Computed values

HSEsol gives TiNiSi (F4̄3m) (uniaxial strain ε = -0.8% along [111]) a theoretical band-gap energy of 0.96 eV.
AM05 predicts that yttrium orthoaluminate perovskite has a theoretical band-gap energy of 5.67 eV.
HSEsol predicts that Ga2AlAs3 (Imm2) (+1.6% biaxial strain in the (001) plane, other dimensions held) has a theoretical band-gap energy of 1.35 eV.
DFT-PBEsol predicts that K₂MgNiF₆ (Fm3̄m) (pressure: 5 GPa) has a theoretical band-gap energy of 1.48 eV.